Q: What does harmonic transition-state theory on optB88-vdW//rev-vdW-DF2 give for the reaction NiCp(NO)* → Ni(cyclo[CCHCHCHCH])(NO)* + H* on Ni/Si-terminated NiSi(111) precovered with 5.2 CH3 per nm² (slab cell with a surface area of 1.16 nm²) (remark: the same calculation in rev-vdW-DF2 missed its lab check on clean surfaces' barriers; the barrier may be too high, as the path starts above the reactants' lowest state; the layer rearranges into a higher form than its reference, and a lower one may exist; may be too fast, as any rise to the separated fragments isn't counted)?
A: The log10 of the probability of reaction per impinging gas molecule at 300 °C, provided the layer does not block it is -12.9.

Task: estimate the DFT-r2SCAN result for a Te-on-As substitution next to a C-on-As substitution (Te_As–C_As) in CuAu-I ordered As₂GaIn (P-4m2, tetragonal) (In and Ga in alternate (001) planes (the real alloy is mostly random), charge 0, Cs symmetry, local vibrational mode: the 2nd highest of 3, mainly a stretch of Ga-C).
Answer: change in harmonic wavenumber when the defect's carbon-12 atom is replaced by carbon-13 -20.0 cm⁻¹

Q: What does rev-vdW-DF2 give for subsurface interstitial S under the Ni-terminated δ-Ni2Si(100) surface (axes b < a < c, 1.9 S atoms/nm², most stable site 2.15 to 4.3 Å deep) (remark: a host atom moved far off its site; metastable, as a structure with a displaced host atom lies over 1 eV lower)?
A: The lowest of the three S normal-mode frequencies in a rigid host is 306 cm⁻¹, the middle of the three vibrational frequencies of S (host atoms fixed) is 336 cm⁻¹ and the S vibrational frequency (highest of three modes, frozen lattice) is 437 cm⁻¹.

Task: estimate the DFT-r2SCAN result for an O atom (bonded to 2 Ga and 1 Zn; 3.31 Å from the defect) at interstitial H (charge +1; as a hydroxyl; nearest metals Ga at 2.3 Å, Ga at 2.8 Å, Ga at 2.9 Å, Zn at 2.9 Å and Ga at 3.1 Å) in amorphous gallium-zinc oxide (5:1 Ga:Zn) (remark: not checked against measurements; a learned potential made the glass; without the cell's charged background, about 0.2 eV higher per unit of positive charge; with the core hole its sign may differ).
Answer: O 1s XPS binding energy shift (initial-state approximation) referenced to the mean of all O sites in the defect-free film 0.23 eV and initial-state O 1s core-level binding energy shift relative to the same atom in the defect-free structure -0.06 eV

Task: estimate the HISS result for Ga at the Si site near the SiO₂-on-Al₀.₂₅Ga₀.₇₅N polar-face interfaces (N-face (000-1) Al₀.₂₅Ga₀.₇₅N/a-SiO₂ interface 2, site 5.8 Å into the SiO₂, bonded to 4 O) (remark: one site in one model; shallow levels aren't counted; includes a wider rearrangement of the stack).
Answer: charge state with minimum formation energy at the Al₀.₂₅Ga₀.₇₅N VBM 2 e and stable charge state at the CBM of Al₀.₂₅Ga₀.₇₅N -1 e

Q: What does HSE06 on r²SCAN geometries give for an O atom (bonded to 3 In and 1 Ga at 1.95 to 2.24 Å) in amorphous In-Ga-Zn oxide (In:Ga:Zn = 3:1:1) (defect-free, quenched sample 6) (remark: such values missed their lab check; a learned potential made the glass)?
A: The nuclear quadrupole coupling constant C_Q of ¹⁷O is -1.80 MHz.

Q: What does HSE06 ΔSCF on r²SCAN+rVV10 geometries give for a C atom (in C2H5Cl3W; bonded to 2 H, C and W) of the adsorbed product of the step O-WCl4* + BEt3 → O-WEtCl3* + BEt2Cl (earlier: WCl5 binds at O-H and loses Cl as HCl) on α-cristobalite SiO₂(101) with 4.9 Q³ silanols/nm² (adsorbed at an areal density of 0.61/nm²) (remark: its lab check passed, but had no case like this; the product may have lower forms)?
A: The C 1s binding energy (referenced to the vacuum level of the adsorbate-free surface, calibrated to one measured line) is 289.90 eV.

Q: What does DFT (LDA) give for HfO₂ in the centrosymmetric orthorhombic Pbcn structure with scandium substituting for 3.12% of the cations and hydrogen for 1.56% of the anions (stress-free, Hf₃₁ScO₆₃H SQS supercell, one configuration) (remark: not checked against measurements)?
A: The shortest pseudocubic lattice parameter is 4.884 Å, the pseudocubic lattice parameter bpc, with apc ≤ bpc ≤ cpc is 5.146 Å and the max(apc, bpc, cpc) is 5.637 Å.

Q: What does DFT-r2SCAN give for Cl trapped at a vacancy of Ti in TiC (Fm-3m) (Cl next to 5 Ti and 6 C, host C displaced off the lattice sites, including the vacancy's formation, Cl taken from Cl2 gas, removed Ti referred to the pure element) (remark: not checked against measurements)?
A: The solution energy E_sol excluding zero-point energy is 5.96 eV and the ZPE-corrected solution energy is 6.02 eV.

Task: estimate the DFT-HSE06 result for Pd on Ge's site in cristobalite-like GeSe2 (I-42d) (remark: less sure for a partly filled d or f shell; the host's gap may be too narrow).
Answer: (-1/0) thermodynamic transition level above the valence band edge 0.82 eV, (-1/0) thermodynamic transition level below the conduction band edge 1.63 eV, (-2/-1) thermodynamic transition level above the valence band edge 1.58 eV and (-2/-1) thermodynamic transition level below the conduction band edge 0.87 eV

Task: estimate the HSE06 on r²SCAN geometries result for an In atom (bonded to 5 O; 3.85 Å from the defect) at an O vacancy with one H 2.8 Å away (charge -1; as H on metal; the missing O was bonded to 3 In; the metals nearest to the vacant site are In at 1.5 Å, In at 1.9 Å, In at 2.3 Å, In at 2.8 Å and In at 3.4 Å) in amorphous In-Zn oxide (In:Zn = 5:1) (remark: such values missed their lab check, which had only other elements; a learned potential made the glass; metals trap two of the electrons, and in HSE06 such forms are almost never as stable as charge +1).
Answer: ¹¹⁵In NQCC (C_Q) 90 MHz

Q: What does DFT-r2SCAN give for an Al-on-Ru substitution (Al_Ru) in RuSi (ruthenium monosilicide) (Pm-3m, cubic) (rich limits from the elemental reference phases or the onset of spontaneous vacancy formation, neglecting secondary compound phases) (remark: not checked against measurements; may not be converged with the cell's size)?
A: The solution energy of Al under Ru-rich conditions, relative to bulk Al is 2.10 eV and the solution energy of Al under Si-rich conditions, relative to bulk Al is 1.83 eV.